ScNi3Cu2 (R3m), slab: large; r2SCAN (remark: −0.48 eV on another face); r²SCAN adsorption energy difference ΔE_H* − ΔE_N* 0.13 eV
ReI3 (rhenium triiodide) (#12), (11-1) slab; the study of adsorption in HSE06+D4 (starting from r2SCAN+rVV10's structures); HSE06-D4 adsorption energy of CO -0.57 eV
HgIn2GeN4 (#121); r2SCAN+rVV10; elastic shear modulus 60 GPa; Young's modulus (Y) 158 GPa
BaPt8HgSi8 (#83); r2SCAN; enthalpy of formation -0.73 eV atom⁻¹
PbPdO2 (lead palladium oxide) (#74); HSE06; computed smallest valence-to-conduction band separation at the same k-point 1.37 eV
HgSe (mercury selenide) (#164); HSE06; computed smallest valence-to-conduction band separation at the same k-point 0.14 eV; computed SOC-corrected band gap 0.00 eV [experiment: HgSe (F-43m): band gap = 0.0 eV (zero-gap material)]
LiCa2ZnAsTe2 (#160); HSE06; enthalpy of formation -1.28 eV atom⁻¹
CsCl-type strontium oxide; r2SCAN; enthalpy of formation -2.60 eV atom⁻¹ [experiment: SrO (NaCl type, Fm-3m): formation enthalpy = -592 kJ/mol, or -3.068 eV/atom (298 K)]